Formula; Space group; System; Functional; Remark; Result
4H-SiC; -; carbon-site vacancy, ground-state structure at each charge state q; HSE06 hybrid DFT; "it may have changed its form; not checked against measurements"; transition level above the valence band top at -2% biaxial strain in the (001) plane (+2/+1) 1.430 eV
α-quartz SiO2; -; lead-for-silicon substitution, ground-state structure at each charge state q; HSE06 hybrid DFT; "a doubtful state; the supercell may bias an open shell's anisotropy; it may have changed its form; not checked against measurements"; transition level above the valence band top at -2% biaxial strain in the (001) plane (-1/-2) 5.023 eV
rhombohedral LaAlO3; R-3c; pair made of an aluminum-site vacancy and an oxygen-site vacancy, ground-state structure at each charge state q; HSE06 hybrid DFT; "rough, as the host's stress is far from linear; the supercell may bias an open shell's anisotropy; it may have changed its form; not checked against measurements"; transition level above the valence band top at -2% biaxial strain in the (001) plane (-1/-2) 4.307 eV
monoclinic ZrO2; P21/c; Si on Zr's site next to interstitial O, in its lowest form at each charge; HSE06 hybrid DFT; "the supercell may bias an open shell's anisotropy; it may have changed its form; not checked against measurements"; transition level above the valence band top at -2% biaxial strain in the (001) plane (+1/0) 1.546 eV